Simulation summary

Compound	Space group	Case	Functional	Remark	Result	observed
tetragonal Pd₉CuSn₂	P4/mmm, #123	silver incorporated on the palladium sublattice (Ag_Pd) (site 1 of 4), site fraction 1/18	GGA-PBEsol	-	density of states within about 0.4 eV of the Fermi level 0.755 states/eV per atom	-
orthorhombic W₃B	Cmcm, #63	neutral boron vacancy (V_B), 24-atom supercell, B-rich conditions	BLYP	doubtful: it includes the strain energy of another functional's geometry	formation energy 1.61 eV	-
NbPtGe	Pnma	-	PET-OMat-S (machine-learned potential)	-	volume 16.3 Å³/atom	-
rhombohedral Ni₃Si₄	R3̄m, #166	(101̄1) facet, d_slab = 9.3 Å	DFT-LDA	-	work function 5.07 eV	-
ullmannite-type IrBiTe	-	-	MS2	-	calculated band gap 0.59 eV	-
triclinic ordered BeSn₀.₅Si₀.₅SbAs	P1, #1	-	GGA-PBEsol	-	shear modulus (Hill average) 40.99 GPa; Young's modulus (Hill average) 101.4 GPa; highest zone-centre vibration of the computed cell 544.0 cm⁻¹; energy of mixing from Be2SnSiAs4 and Be2SnSiSb4 in the I-4 structure 14.40 meV/atom; Poisson's ratio (Hill average) 0.237; longitudinal speed of sound in a polycrystal 4.858 km/s	-
ordered InGaS₁.₅Te₁.₅	-	atomically thin sheet	vdW-DF2	doubtful	electron affinity 4.79 eV	-
trigonal ordered NbSnS₃.₅Se₀.₅	P3m1, #156	neutral sulfur on the tin site (S_Sn) (site 2 of 2), 36-atom host supercell	r2SCAN+D3(BJ)	-	density of states within about 0.4 eV of the Fermi level 0.329 states/eV per atom	-
stannite-type Cu₂ZnSnSe₄	-	bismuth incorporated on the selenium sublattice (Bi_Se), site fraction 1/16	SG4	doubtful: it includes the strain energy of another functional's geometry	substitution energy 1.59 eV	-
tetragonal CoPt₂	I4₁/amd, #141	(110) facet, d_slab = 4.0 Å	PBEsol+SOC	-	density of states within about 0.2 eV of the Fermi level 1.390 states/eV per atom; largest spin moment on one atom 2.057 μB; largest orbital moment on one atom, in size 0.104 μB	-
rhombohedral NbCoNi₃Ag	R3m, #160	-	PET-OMat-S (machine-learned potential)	-	volume 12.7 Å³/atom	-
hexagonal Sc₂ZrO	P6₃/mmc, #194	-	r²SCAN	-	density of states within about 0.2 eV of the Fermi level 0.784 states/eV per atom	-
MgMoN2	P63/mmc	Lu substituting for Mg, 1 in 8	PET-OMAD-S (machine-learned potential)	-	substitution energy -0.43 eV	-
wurtz-stannite Cu₂CdSnS₄	-	zinc incorporated on the cadmium sublattice (Zn_Cd), site fraction 1/4	DFT-LDA	doubtful: it includes the strain energy of another functional's geometry	substitution energy -0.46 eV	-
triclinic AgCu₃In	P1̄, #2	(001) facet, d_slab = 18.2 Å	GGA-PBEsol	-	surface energy 1.12 J/m2	-
tetragonal Zr₃Pt₄Sb₄	I4̄2m, #121	-	HSE	-	calculated widest gap near the Fermi level 1.430 eV; calculated gap between filled and empty levels 1.430 eV	-
Co	P6/mmm	(0001) surface, 10.4 Å film	DFT-LDA	-	work function 4.53 eV	Co (P63/mmc): work function = 5.2 eV (single crystal, (0001) face, angle-resolved photoemission)
orthorhombic CoGe	Pnma, #62	(100) facet, d_slab = 10.7 Å	HSE	doubtful: it includes the strain energy of another functional's geometry	surface energy 0.24 J/m2	-
TiNiC	P-62m	Si substituting for C (next to 3 Ni and 6 Ti), 1 in 9	PET-OMat-S (machine-learned potential)	-	substitution energy 0.00 eV	-
V₂Fe₃Al	-	(101)-oriented slab, t_film ≈ 11 Å, surface ∥ parent {310}_cubic, outermost Fe → Ni	GGA-PBEsol	doubtful	mean distance to the nearest neighbour 2.375 Å; height between the outermost atoms 9.751 Å; distance from a replaced site to the nearest atom of the rest of the film 2.302 Å	-
tetragonal SrMg₂SnSi	I4mm, #107	gallium incorporated on the tin sublattice (Ga_Sn), site fraction 1/5	OFR2	-	density of states within about 0.4 eV of the Fermi level 0.324 states/eV per atom	-
monoclinic YSc₄AlN₆	C2/m, #12	(100) facet, d_slab = 4.7 Å	PET-OMat-S+D3(BJ) (machine-learned potential)	doubtful: the cell's symmetry or starting geometry may have kept it from a lower structure	surface energy 3.35 J/m2	-
triclinic Ag₂S₂O₇	P1̄, #2	-	GGA-PBEsol	-	calculated widest gap near the Fermi level 1.997 eV; calculated gap between filled and empty levels 1.997 eV	-
rhombohedral FeCo₃Si₄	R3, #146	germanium incorporated on the silicon sublattice (Ge_Si) (next to 6 Co, 1 Fe and 6 Si), site fraction 1/16	PET-OMat-S (machine-learned potential)	-	substitution energy 1.00 eV	-
tetragonal Hf₁₂ZrAl₃	P4/mmm, #123	neutral interstitial carbon atom (Cᵢ), 32-atom host supercell	r2SCAN+SOC	-	density of states within about 0.4 eV of the Fermi level 0.889 states/eV per atom	-
CsBaIrH6	F-43m	-	vdW-DF	-	mean electron effective mass 1.17 m_e	-
trigonal Co₅Pd	P3̄m1, #164	-	optPBE-vdW	-	density of states within about 0.2 eV of the Fermi level 1.151 states/eV per atom; spin polarisation near the Fermi level -72.55 %; largest spin moment on one atom 1.735 μB	-
TiSn3S8	R-3m	neutral S vacancy (next to 2 Sn and 1 Ti), 24-atom cell	r²SCAN	-	mean outward shift of the defect site's first shell of neighbours 0.158 Å; largest shift of a host atom 0.500 Å	-
trigonal Mn₂Ga₂Ge	P3̄m1, #164	neutral interstitial germanium (Geᵢ), 30-atom supercell, elemental reference states	vdW-DF-cx	doubtful: it includes the strain energy of another functional's geometry	formation energy 1.05 eV	-
tetragonal SrMg₂InSn	I4mm, #107	(100) facet, d_slab = 9.3 Å	AM05	doubtful: it includes the strain energy of another functional's geometry	surface energy 0.86 J/m2	-
monoclinic Pd₂AuSn₄	C2/m, #12	-	r²SCAN	-	lattice constant a 7.570 Å; lattice constant b 4.364 Å; lattice constant c 9.651 Å; density 9.551 g/cm³; mean distance to the nearest neighbour 2.752 Å; mean distance from Pd to its 8 nearest neighbours 2.779 Å	-
Zr4C2NO	R-3m	neutral O vacancy, 32-atom cell	r2SCAN+D3(BJ)	-	density of states within about 0.4 eV of the Fermi level 0.291 states/eV per atom	-